rVV10 run on TaMo5 [P2/m] finished: N(E) within ~0.4 eV of EF = 0.533 states/eV per atom
vdW-DF run on KTaF6 [P4_2/mcm] (remark: doubtful: it includes the strain energy of another functional's geometry) finished: E_form = -3.56 eV/atom
DFT-r2SCAN run on RbBiSeTe [R3m] (remark: doubtful) finished: orientationally averaged effective hole mass (harmonic average) = 1.374 m0
DFT-r2SCAN run on CoPt2Fe2 [I4mm] finished: lowest Γ-point phonon frequency excluding acoustic modes (imaginary reported as negative) = 75.35 1/cm
LDA (VWN) run on CoPdAg2In [P3m1] finished: magnetization M = 0.36 μB/atom
DFT-PBEsol run on ordered AgBTe0.5SSe0.5 [C2], (001) in-plane biaxial strain of +1.2% finished: E_strain = 1.701 meV atom⁻¹, mean in-plane stress σ∥ (positive = tensile) = 1.250 GPa
DFT-PBEsol run on PtPdNi2Si2 [P4mm], +0.8% [001] uniaxial strain finished: volume = 12.5 Å³ per atom
MACE-MPA-0 (machine-learned potential) run on CaScNi2Al4 [Amm2] (remark: without LO-TO splitting) finished: highest phonon wavenumber at q = 0 (without LO–TO splitting) = 335 1/cm
PET-OMAD-S (machine-learned potential) run on Cs2PdSe2 [Immm] finished: lowest Γ-point phonon frequency excluding acoustic modes (imaginary reported as negative) = 47.45 1/cm
DFT-r2SCAN run on Ge11C [P3m1] finished: lowest Γ-point phonon frequency excluding acoustic modes (imaginary reported as negative) = 42.94 1/cm
HSE06+D3(BJ) run on black P, shear strain of +1.5% between the [100] and [001] directions finished: N(E) within ~0.2 eV of EF = 0.017 states/eV per atom, E_strain = 1.115 meV atom⁻¹, shear stress component = 1.358 GPa
DFT-r2SCAN run on BaSrIn [F-43m] finished: volume = 47.4 Å³ per atom
PET-OMAD-S (machine-learned potential) run on PdAuIn2 [Fm-3m] finished: longitudinal sound speed in the polycrystalline material = 3.053 km s⁻¹, shear sound speed (polycrystalline) = 0.670 km s⁻¹, θD from the mean sound velocity = 86.56 K
MACE-MPA-0 (machine-learned potential) run on TiRhNiCu [Pmmm] finished: bulk modulus B0 = 191 GPa
r2SCAN+rVV10+SOC run on ordered MgNi2As0.5P1.5 [Amm2], shear strain of +3.6% between the [100] and [001] directions finished: N(E) within ~0.2 eV of EF = 0.418 states/eV per atom, E_strain = 1.777 meV atom⁻¹, shear stress component = 1.193 GPa
DFT-PBEsol run on CaAuNiGe2 [I-4m2] finished: N(E) within ~0.2 eV of EF = 0.546 states/eV per atom
DFT-PBEsol run on Ti2WAl [P4/mmm] finished: θD from the mean sound velocity = 415.0 K
DFT-PBEsol run on AgAuIn2 [Amm2] finished: E_form = -0.13 eV/atom
rVV10 run on BiIn2SbTe6 [Cm], shear strain of +6.75% between the [100] and [010] directions (remark: doubtful: the k-mesh, or the interpolation on it, may be too coarse) finished: N(E) within ~0.2 eV of EF = 0.174 states/eV per atom
PET-OMAD-S (machine-learned potential) run on Sc3GaPb [Pm-3m] finished: bulk modulus B0 = 56 GPa
DFT-PBEsol run on CaAlPO [P63mc] finished: θD from the mean sound velocity = 531.7 K
SCAN+rVV10 run on TlCdRhCl6 [P312], (10-10) in-plane biaxial strain of +1% finished: E_strain = 0.215 meV atom⁻¹, mean in-plane stress σ∥ (positive = tensile) = 0.304 GPa
DFT (LDA) run on HfVSe2Te2 [P2/m] finished: N(E) within ~0.2 eV of EF = 0.622 states/eV per atom, spin polarization P close to the Fermi level = 27.88 %, highest spin moment of any atom = 0.596 Bohr magnetons
DFT-r2SCAN run on Y2BiSbS6 [Pm] finished: lowest Γ-point phonon frequency excluding acoustic modes (imaginary reported as negative) = 53.94 1/cm
DFT-HSE06 run on ordered Si1.5Ge0.5C3 [Cm], (100) in-plane biaxial strain of -0.75% finished: volume = 9.9 Å³ per atom
r2SCAN+D3(BJ) run on CuSiSO2 [Pmc2_1] (remark: doubtful: the cell and its end members may not have kept one structure) finished: ΔE_mix vs. Pmma CuSiO3 and Pmma CuSiS3 = 59.55 meV atom⁻¹
PET-OMat-S (machine-learned potential) run on Mg4NbO5 [I4/m] finished: modulus of rigidity (Hill average) = 82.40 GPa, polycrystalline Young's modulus (Hill) = 207.1 GPa, single-crystal elastic constant C11 = 266.2 GPa, single-crystal elastic constant C12 = 100.2 GPa, single-crystal elastic constant C13 = 72.00 GPa, single-crystal elastic constant C33 = 259.6 GPa
DFT (LDA) run on In2GaTe2Se [P-3m1], under biaxial strain of +3% in the (11-20) plane, other dimensions fixed finished: E_strain = 17.00 meV atom⁻¹, mean in-plane stress σ∥ (positive = tensile) = 3.362 GPa
DFT (LDA) run on ordered Ta0.25Nb0.75C [Pm-3m] finished: E_form = -0.63 eV/atom
PET-OMat-S (machine-learned potential) run on ordered BeSn0.5Si0.5As2 [I-4], (110) in-plane biaxial strain of +1.6% finished: volume = 21.5 Å³ per atom
DFT-PBEsol run on MoB3 [R-3m] finished: E_form = -0.35 eV/atom
PBE0+SOC run on BiCuHfS4 [Imma] finished: calculated bandgap = 1.75 eV